Calculated properties

According to DFT-r2SCAN, ScRuIrGa (#47) has a colour CIELAB (L*) of 72, a colour CIELAB (a*) of -1, a colour CIELAB (b*) of -1 and a colour CIELAB (C*) of 1.

According to DFT-r2SCAN, La2YSnC (#123) has a colour CIELAB (L*) of 71, a colour CIELAB (a*) of 1, a colour CIELAB (b*) of -2 and a colour CIELAB (C*) of 3.